First-principles data

wurtzite GaN (P63mc), Fe on Ga's site, charge 0, spin 5/2, about C3v symmetry, nucleus: Ga with 4 N at 1.94 to 1.95 Å, 3.19 Å from the atom with the most spin, mean of 6 alike by DFT-HSE06 (remark: the isotropic part lacks core polarization) → isotropic ⁶⁹Ga hyperfine coupling a 6.26 MHz, axial ⁶⁹Ga hyperfine coupling b (A∥ = a + 2b) 0.94 MHz
beta-Ga2O3, Co-on-Ga substitution, charge +1, spin 1/2, on the Ga site with 6 O at a mean 2.00 Å, about Cs symmetry, nucleus: Ga with 4 O at 1.83 to 1.91 Å, 3.4 Å from the atom with the most spin, mean of 2 alike by r2SCAN on HSE06 geometries (remark: the isotropic part lacks core polarization; in a test radical the isotropic part was over 25% off the all-electron value) → isotropic ⁶⁹Ga hyperfine coupling a 3.53 MHz, axial ⁶⁹Ga hyperfine coupling b (A∥ = a + 2b) 0.63 MHz
InGaZnO4 (P2/m), vacancy of In next to interstitial H, Ga and Zn ordered in rows, charge -1, spin 1/2, on the In site with 6 O at a mean 2.19 Å, about Cs symmetry, nucleus: Ga with 5 O at 1.87 to 2.20 Å, 4.63 Å from the atom with the most spin, mean of 2 alike by r2SCAN on HSE06 geometries (remark: the isotropic part lacks core polarization; in a test radical the isotropic part was over 25% off the all-electron value) → isotropic ⁶⁹Ga hyperfine coupling a -7.63 MHz, axial ⁶⁹Ga hyperfine coupling b (A∥ = a + 2b) 0.42 MHz